uncovered (111) face of iridium, surface Ir atom (bonded to 9 Ir, and to Ru of the adsorbate; level with the adsorbate-free surface's top heavy atom) beside intact adsorbed RuCp2, adsorption density 0.98 nm⁻² by r2SCAN+rVV10 (remark: partly dissociated, with a bond stretched by over 18%; at best metastable, as a reacted form is lower) -> d_min(Ir–Ir) 2.68 Å, longest Ir–Ir bond length 2.77 Å, Ir–Ru bond length to the adsorbate 2.60 Å